First-principles data

With r2SCAN with a full core hole, we obtain for an O atom (neighbours Zn at 1.90 Å (which has 4 O), Ga at 1.96 Å (6 O), In at 2.09 Å (6 O)) in underdense amorphous InGaZnO4 of density 5.53 g/cm³ (defect-free, melt-quenched sample 7, broadened by 1 eV, energy scale aligned to the experimental peak of ZnO) (remark: such values missed their lab check; a learned potential made the glass) an O K-edge onset energy (σ = 0.25 Mb) of 531.35 eV, an O K-edge absorption centroid position in the 528–548 eV window of 538.76 eV, an O K-edge XAS peak position (1st of 5 peaks) of 533.7 eV, an O K-edge photoabsorption peak location (no. 2 of 5) of 537.0 eV, an O K-edge absorption peak energy (3rd of 5 peaks) of 539.2 eV and a X-ray absorption peak energy Ep (O K edge, 4th of 5 peaks) of 541.4 eV.
Calculations on a surface Hf atom (bonded to 6 O, and to O of the adsorbate; 1.6 Å below the adsorbate-free surface's top heavy atom) beside intact adsorbed RuCpEt(CO)2 on monoclinic HfO2(-111) hydroxylated to 2.3 bridged and 2.3 terminal OH groups/nm² (at a coverage of 0.76/nm²) with HSE06 ΔSCF on r2SCAN+rVV10 geometries (remark: its lab check passed, but had no case like this; less sure for a transition metal in a compound) yield a ΔBE(Hf 4f7/2) vs. the substrate peak of 0.34 eV.
Calculations on the reaction MoCp(CO)2(NO)* → Mo(cyclo[CCHCHCHCH])(CO)2(NO)* + H* on Mo(110) precovered with 9.1 CO per nm² (slab cell with a surface area of 1.75 nm²) with r2SCAN+rVV10//rev-vdW-DF2 (remark: the same calculation in rev-vdW-DF2 missed its lab check on clean surfaces' barriers; an adsorbed state may be short-lived; the barrier may be too high, as the path starts above the reactants' lowest state; the layer rearranges into a higher form than its reference, and a lower one may exist) yield an activation barrier relative to the adsorbed reactant of 2.71 eV.
Calculations on the band of the antisymmetric stretch of H bonded to Ge and Si (one mode per cell) at the reacting site after the step Ge2H6(g) → Ge2H5* + H* (at the two atoms of one dimer (bare Si and bare Ge)) on bare Si(001) slab with the (2×1) reconstruction (2.4 nm² per periodic cell) with GGA-PBEsol (remark: the product may have lower forms) yield a harmonic vibrational frequency of 1628 cm-1.
With PBEsol on HSE06 geometries, we obtain for Mn_Ga-S_N in wurtzite gallium(III) nitride (space group No. 186) (charge 0, spin 5/2, about Cs symmetry, nucleus: S with 3 Ga at 2.23 to 2.25 Å and 1 Mn at 2.33 Å, part of the defect, 2.33 Å from the atom with the most spin) an e²Qq/h of ³³S of 6.70 MHz and a net spin within the atom's Voronoi cell of 0.101 electrons.
With r²SCAN, we obtain for a Ga atom (bonded to 4 O at 1.83 to 1.85 Å) in am-Ga2O3 (sample 8, generated by quenching, no defect introduced) (remark: such values missed their lab check; a learned potential made the glass) a ⁷¹Ga C_Q of 14.8 MHz and an asymmetry ηQ of the quadrupole coupling tensor of 0.55.
Calculations on Mg_Zr-Nb_Zr in baddeleyite (zirconium oxide) (charge -2, spin 1/2, about C1 symmetry, nucleus: Nb with 7 O at 1.99 to 2.28 Å, part of the defect and with the most spin) with r2SCAN on HSE06 geometries yield a net spin within the atom's Voronoi cell of 0.718 electrons.
Calculations on 2H-MoS2 (P63/mmc) with N on 2.08% of the S sites (7.7×10²⁰ cm⁻³) (bulk layered crystal, periodic array of neutral dopants, at the undoped r2SCAN+rVV10 lattice, no spin-orbit coupling) with LAK on r2SCAN+rVV10 geometries (remark: not checked against measurements) yield a valence band maximum relative to the Fermi level of 0.314 eV and a depth of EF below the CB edge of 1.287 eV.